First-principles data

Q: What does LDA give for Rh5Pd intermetallic (P4/mmm, no. 123)?
A: The electronic density of states near the Fermi level (within about 0.2 eV) is 1.518 states/eV per atom.

Task: estimate the LDA result for the (1 0 0) face of Co2NiAgAl4 intermetallic (Cmmm, no. 65) (t_film = 15.1 Å).
Answer: electronic density of states near the Fermi level (within about 0.2 eV) 0.520 states/eV per atom

Task: estimate the HSE06 result for the (1 0 0) face of Mn2Fe3Ni2 intermetallic (C2/m, no. 12) (t_film = 9.9 Å) (remark: not the ground state).
Answer: electronic density of states near the Fermi level (within about 0.2 eV) 0.344 states/eV per atom, near-E_F spin polarization -37.54 % and largest atomic spin magnetic moment 3.775 μ_B

Task: estimate the HSE06 result for the (0 0 1) face of Ti3MoIr intermetallic (Cmcm, no. 63) (t_film = 6.6 Å).
Answer: electronic density of states near the Fermi level (within about 0.2 eV) 0.659 states/eV per atom

Task: estimate the HSE06 result for the (100) surface of TiAu4 (I4/m) (9.7 Å film).
Answer: electronic density of states near the Fermi level (within about 0.2 eV) 0.504 states/eV per atom

Task: estimate the r2SCAN result for the (1 1 0) face of Ti2CoZn intermetallic (P4/mmm, no. 123) (t_film = 6.3 Å).
Answer: electronic density of states near the Fermi level (within about 0.2 eV) 0.796 states/eV per atom, near-E_F spin polarization 21.86 % and largest atomic spin magnetic moment 1.588 μ_B

Task: estimate the r2SCAN result for a film with its surfaces parallel to the (11-20) planes of gold bismuth arsenide (AuBi2As) (around 10 Å in thickness, indices relative to the ordered structure's axes, outermost Au exchanged for Cu) (remark: doubtful).
Answer: electronic density of states near the Fermi level (within about 0.2 eV) 0.373 states/eV per atom

Task: estimate the r2SCAN result for the (11-20) face of titanium indium tin carbide (Ti4InSnC2) (P-6m2, no. 187) (t_film = 7.8 Å).
Answer: electronic density of states near the Fermi level (within about 0.2 eV) 0.616 states/eV per atom

Q: What does r2SCAN give for the (1 1 0) face of scandium titanium nitride (Sc4TiN5) (I4/mmm, no. 139) (t_film = 6.6 Å)?
A: The electronic density of states near the Fermi level (within about 0.2 eV) is 0.167 states/eV per atom.

Q: What does HSE06 give for the (1 0 0) face of strontium iridium silicide (SrIr2Si2) (P4/nmm, no. 129) (t_film = 6.2 Å)?
A: The electronic density of states near the Fermi level (within about 0.2 eV) is 0.331 states/eV per atom.

Task: estimate the PBEsol result for InTi4C2P (P-6m2, no. 187).
Answer: electronic density of states near the Fermi level (within about 0.2 eV) 0.510 states/eV per atom, G_Hill 109.2 GPa, aggregate Young's modulus Y (VRH) 266.7 GPa, single-crystal elastic constant C11 297.6 GPa, single-crystal elastic constant C12 87.58 GPa and single-crystal elastic constant C13 92.43 GPa

Q: What does r2SCAN give for a film with its surfaces parallel to the (100) planes of Hf4Ru3Ir intermetallic (~11 Å thick ({110} of the parent cubic lattice), outermost Ru replaced by Co)?
A: The electronic density of states near the Fermi level (within about 0.2 eV) is 0.376 states/eV per atom.

Task: estimate the r2SCAN result for the (001) surface of NbNi2 (I4/mmm) (11.7 Å film) (remark: doubtful: the average over energy may be far from the value at the Fermi level itself, and can even change the other way).
Answer: electronic density of states near the Fermi level (within about 0.2 eV) 0.727 states/eV per atom

Q: What does HSE12s give for the (1 0 1) face of MgSc5Pt4 intermetallic (P4/mmm, no. 123) (t_film = 9.8 Å)?
A: The electronic density of states near the Fermi level (within about 0.2 eV) is 0.580 states/eV per atom.

Task: estimate the r2SCAN+SOC result for the (11-20) face of ScAuGa intermetallic (P63/mmc, no. 194) (t_film = 4.4 Å).
Answer: electronic density of states near the Fermi level (within about 0.2 eV) 0.774 states/eV per atom

Task: estimate the r2SCAN result for the (001) surface of PdAu2Cu2Zn2 (C2/m) (18.8 Å film).
Answer: electronic density of states near the Fermi level (within about 0.2 eV) 0.267 states/eV per atom